Formula; Case; Method; Remark; Result
interstitial H near the interfaces of HfO2 on an interfacial SiO2 layer on Si(110); 1.8 Å into the amorphous SiO2 from interface 1, the upper (110) face of Si against SiO2, bonded to 1 O at charge +1, bonded to 1 Hf + 1 Si at charge -1; r2SCAN; "one site in one model; its depth differs with its charge; the same calculation in HSE06 missed its lab check"; transition level above valence band of Si (+1/-1) 0.35 eV
N occupying a lattice site of Si with additional H near the interface between a film of HfO2 and its Si(001) substrate; 1.8 Å inside the Si from interface 1, where its top (001) surface meets HfO2; TASK; "one site in one model; a metastable level in HSE06; the passivant doesn't stay bonded at the defect; includes a wider rearrangement of the stack; its depth differs with its charge; the same calculation in HSE06 missed its lab check"; transition level above valence band of Si (-1/-2) 0.02 eV